Calculated properties

inverse spinel Zn₂SnO₄ (space group P4₁22, No. 91), point defect Ru_Sn
functional: DD-RSH-CAM
nearest-neighbor Ru-O distance (charge state +2): 1.85 Å
Ru off-site displacement, q = +2: 0.09 Å
nearest-neighbor Ru-O distance (charge state +1): 1.88 Å
Ru off-site displacement, q = +1: 0.00 Å
nearest-neighbor Ru-O distance (charge state 0): 1.95 Å
Ru off-site displacement, q = 0: 0.03 Å

first activated complex formed when an aqueous HF₂⁻ ion breaks the indium–oxygen bond of the In₂O₃ model compound InCl₂(H₂O)-OIn(OH)₂(H₂O), 3 further explicit waters, etchant at 1 mol/L, a path on which the metal first binds the new group; at this point: In-F forms
functional: ωB97M-V/SMD//B3LYP-D4
Wiberg bond index of the In–O bond to the leaving group: 0.37
central In atomic charge (IAO): 1.32 e
intrinsic atomic orbital (IAO) charge of the departing oxygen: -0.91 e
Wiberg bond index of the forming In–F bond: 0.07

an extra Y atom in phosphosilicate glass with one P to eight Si, charge 0, mean over cells' lowest sites
functional: PBEsol on r2SCAN geometries
remark: not checked against measurements; the glass is a bond-switching model
solution energy with bulk yttrium as the reference state: -1.81 eV
insertion energy relative to an isolated Y atom: -6.42 eV

Os2Al3 (space group I4/mmm), free-standing 0.67 nm thick (101) film, 11 atomic layers, both faces Al-terminated and cut 0.59 Å above the next Al layer, 300 K, current along [010]
functional: PBEsol on rescaled r2SCAN geometries
remark: not checked against measurements
ballistic-limit G/W: 5.27 G₀/nm
Sharvin conductance per unit area: 0.612 ×10¹⁵ S/m²
ratio of ballistic conductance per cross-sectional area to that of the bulk: 1.10
σ/σ_bulk (same constant τ): 0.589

H-terminated Si(111) (one H per surface Si atom), etch step (*Si)2SiI2 + I2(g) → (*Si)SiI3 + *SiI (I2 breaking the Si-Si back bond; once the site has reacted with 1 HI), 1.15 nm² slab model
functional: RPBE//r2SCAN+rVV10
remark: not checked against measurements
reactant adsorption energy (negative if bound): 0.03 eV

hydroxylated α-Al₂O₃(0001), with 15.3 bridging OH per nm², reaction O-H* + SnCl4 → O-SnCl3* + HCl (first ligand exchange), lateral cell size 1.37 nm²
functional: HSE06-D3(BJ)//r2SCAN+rVV10
remark: r2SCAN+rVV10 missed its lab check on barriers
ΔE‡ relative to the adsorbed reactants: 0.69 eV
E_TS relative to the separated reactants: -0.81 eV
reverse barrier height measured from the adsorbed product state: 0.39 eV
overall energy barrier including desorption (largest rise from any state to a subsequent one): 0.74 eV

monoclinic Ga₂O₃, Zr_Ga-v_O, with the Ga site 6-coordinated by O (⟨d⟩ = 2.00 Å) and the O site 3-coordinated by Ga (⟨d⟩ = 1.87 Å), net spin moment 0 μ_B at q = +1, 1 μ_B at q = 0
functional: HISS
remark: the pair isn't bound at some charges; the host also self-traps holes; from an extrapolated curve; such barriers missed their lab check, and real ones can be far lower
Marcus barrier for hole capture in charge state 0: 2.12 eV

ZnInGaO4 (space group R3m), Sb on Zn's site, ordered model, charge +2, 1 unpaired electron, no free-carrier scattering, 1e20 defects/cm³
functional: HSE06 (partly with r2SCAN force constants) + T-matrix and Boltzmann transport
remark: the same calculation in r2SCAN missed its lab check on dopants that give free carriers; the defect's scattering is probably a little low; leaves out scattering by the defect's spin or reorientation; the real, disordered material conducts heat much less well
in-plane (⊥ c) lattice thermal conductivity at 300 K: 14.2 W/mK
lattice thermal conductivity along the c axis at 300 K: 9.29 W/mK

H-terminated Ge(111) (one H per surface Ge atom), etch step (*Ge)SiH2(OH) → *GeH + SiH(OH)(g) (SiH(OH) leaving), 1.25 nm² slab model
functional: r2SCAN+rVV10
ZPVE correction to the reaction energy with the products desorbed and separated: -0.10 eV

wet-chemical oxidation of the Ge-Ge bond in the germanium model cluster Ge(OH)₃-GeH₃ by aqueous H₂O₂ containing F⁻, multi-step oxidation pathway, 3 extra explicit waters, 1 mol L⁻¹ pre-associated etchant
functional: ωB97M-V/SMD//B3LYP-D4
remark: this method missed its lab check; probably too high, as this functional overestimates saddles with a long O-O bond; ωB97M-V's barriers for Ge and SiGe are far above those from measured etch rates
Gibbs energy of activation at 25 °C taken as the largest increase from the reactants or any preceding minimum: 120.1 kJ mol⁻¹
log10 of the per-bond transition state theory rate in s⁻¹ at 25 °C with 1 M preformed etchant complex: -8.3

cyclo[CH(SiCl₃)CHCHCHCH](ads) → cyclo[CH(SiCl₂)CHCHCHCH](ads) + Cl(ads) on Si-terminated ZrSi₂(021), axes ordered c < a < b
functional: RPBE//rev-vdW-DF2
remark: DFT didn't follow the whole path
energy barrier for the surface reaction from the adsorbed initial state: 1.61 eV
apparent activation barrier, referenced to the gas-phase reactant: 1.62 eV

fluorinated monoclinic HfO₂(1̄11) surface with 18.3 F atoms per nm², one impact of a neutral 25 eV Ar atom, incident along the surface normal, path 1.88 Å from F at 1.8 Å above the top and 1.18 Å from F at 1.2 Å above the top, substrate at 0 K, depths relative to the highest host atom, positive downward
functional: r2SCAN molecular dynamics
remark: one trajectory, not a mean
depth of the projectile at t = 1.2 fs: -4.40 Å
depth of the projectile at t = 7.1 fs: -3.75 Å
depth of the projectile at t = 13.1 fs: -3.10 Å
depth of the projectile at t = 19.3 fs: -2.46 Å
depth of the projectile at t = 22.1 fs: -2.20 Å
depth of the projectile at t = 27 fs: -1.83 Å

amorphous indium-gallium oxide (1:1 In:Ga), In atom (bonded to 5 O at 2.00 to 2.34 Å), non-defective cell, melt-quench realization 6
functional: HSE06 on r2SCAN geometries
remark: such values missed their lab check, which had only other elements; a learned potential made the glass
¹¹⁵In NMR quadrupolar coupling parameter C_Q: -318 MHz

low quartz (SiO₂), Ge_Si-S_O, charge-state-specific ground-state geometry
functional: DD-r2SCAN
remark: the supercell may bias an open shell's anisotropy; not checked against measurements
rate of change of the formation energy with equibiaxial tensile strain in (001), charge +1, Fermi level at the top of the valence band: -60 meV/%
lowest slope of formation energy vs. tensile strain among defect orientations, uniaxial stress along [100], charge +1, Fermi level at the valence band maximum: -60 meV/%
maximum strain derivative of the defect formation energy over orientations, uniaxial tension along [100], charge state +1, Fermi level at the VBM: -8 meV/%

clean (110) surface of molybdenum, band of the antisymmetric deformation of CH3 bonded to C (2 modes per cell) at the reacting site after the step EtSH → SEt* + H* (EtSH dissociates at a bond to H), A_cell = 1.1 nm²
functional: DFT-PBEsol
remark: not checked against measurements; the product may have lower forms
IR intensity per cell with the field normal to the surface: 4.4 km/mol

zinc-blende ZnS (space group F-43m), Ge on Zn's site, net spin 1 μB at charge +1 and 0 μB at charge 0
functional: DD-r2SCAN
remark: such values missed their lab check
FWHM at 0 K of the luminescence from electron capture by a centre of charge +1: 0.36 eV
emission FWHM at 0 K for hole capture in charge state 0: 0.31 eV